Formula; System; Theory; Remark; Binding energy of occupied level 1 counted down from the HOMO, degenerate levels counted once [eV]; Binding energy of occupied level 2 counted down from the HOMO, degenerate levels counted once [eV]; Binding energy of occupied level 3 counted down from the HOMO, degenerate levels counted once [eV]; Binding energy of occupied level 4 counted down from the HOMO, degenerate levels counted once [eV]; Binding energy of occupied level 5 counted down from the HOMO, degenerate levels counted once [eV]; Binding energy of occupied level 6 counted down from the HOMO, degenerate levels counted once [eV]
gaseous GeFCl2; name: dichlorofluorogermyl radical; G0W0@ωB97X-D3(BJ)//ωB97X-D3(BJ); not checked against measurements; 10.3; 12.4; 12.7; 13.0; 13.4; 13.7